a regular In–O bond near the amorphous Al2O3/bixbyite In2O3(001) heterojunction (0.6 Å into the bixbyite In2O3 from interface 2, total charge 0, reaction: In-O + H2 → In-H + H-O) was studied in r2SCAN+rVV10 (remark: one path at one site in one model; not checked against measurements), where its EIS − E(site⁰) − E(H2, gas) equals 0.43 eV and its apparent activation energy relative to the separated neutral site and gas-phase H2 equals 1.80 eV.
a regular arsenic-arsenic bond near the interface of Al2O3 with the arsenic-terminated (001) face of GaAs (1.0 Å into the GaAs from interface 1, the upper As-terminated (001) face of GaAs against Al2O3, total charge 0, reaction: As-As + H2 → As-H + H-As) was studied in r²SCAN (remark: one path at one site in one model; not checked against measurements), where its EIS − E(site⁰) − E(H2, gas) equals 0.09 eV, its apparent activation energy relative to the separated neutral site and gas-phase H2 equals 1.48 eV and its FS energy referenced to the separated reactants, neutral site and gas-phase H2 equals 0.54 eV.
Within RPBE, a regular Si-O bond near the interface of SiO2 on the polar faces of GaN (1.3 Å into the amorphous SiO2 from interface 1, the Ga face, (0001), of GaN against SiO2, total charge 0, reaction: among the atoms of Si-O + H2, a step that breaks Ga-O and H-H and forms Ga-H and O-H) (remark: one path at one site in one model; not checked against measurements) is found to have an EIS − E(site⁰) − E(H2, gas) of 0.29 eV and a FS energy referenced to the separated reactants, neutral site and gas-phase H2 of 0.41 eV.
Within HISS, near-interfacial V_O in an amorphous HfO2/Al2O3 bilayer, both layers amorphous (0.9 Å into the amorphous Al2O3 from interface 1, total charge 0, reaction: the O vacancy + H2 → 2 H on its cations) (remark: one path at one site in one model; not checked against measurements) is found to have an EIS − E(site⁰) − E(H2, gas) of 0.69 eV and an apparent activation energy relative to the separated neutral site and gas-phase H2 of 0.99 eV.